Simulation summary

| crystal | space group | system | theory | remark | result |
|---|---|---|---|---|---|
| Li2TaNbO6 | R3 | +3% biaxial strain in the (0001) plane | CHGNet 0.3.0 (machine-learned potential) | - | volume per atom 11.5 Å3/atom |
| CuAlTi2O6 | R3, rhombohedral | (0001) biaxial strain, ε = +2.4% | r2SCAN+D3(BJ) | without LO-TO splitting | highest optical phonon frequency at Γ 703 cm-1 |